a 6-atom Bi cluster on bare TaC(100), lowest heaped or upright form / r2SCAN+rVV10 / shortest Bi-Bi internuclear distance in the cluster 3.13 angstrom / d$_{min}$(C_surf) 2.32 angstrom / sum of the Bader charges of the cluster atoms -0.09 e / net spin magnetization of the cluster by Hirshfeld partitioning 0.0 μB / E$_{adh}$, frozen free-cluster reference (positive = bound) 8.10 eV
cluster of 2 bismuth atoms on a (0001)-oriented 4H-SiC substrate passivated with one H per uppermost Si atom, most stable of the structures adsorbed flat / r2SCAN+rVV10 / shortest Bi-Bi internuclear distance in the cluster 2.67 angstrom / d$_{min}$(H_surf) 3.24 angstrom / sum of the Bader charges of the cluster atoms 0.04 e / net spin magnetization of the cluster by Hirshfeld partitioning 0.0 μB / E$_{adh}$, frozen free-cluster reference (positive = bound) 0.25 eV
Bi2/MoS$_{2}$ monolayer, freestanding, with 1 in 16 top S atoms vacant, energetically preferred 3D or upright adsorption geometry / r2SCAN+rVV10 / shortest Bi-Bi internuclear distance in the cluster 2.85 angstrom / d$_{min}$(Mo_surf) 2.77 angstrom / sum of the Bader charges of the cluster atoms 0.33 e / net spin magnetization of the cluster by Hirshfeld partitioning 1.7 μB / E$_{adh}$, frozen free-cluster reference (positive = bound) 1.73 eV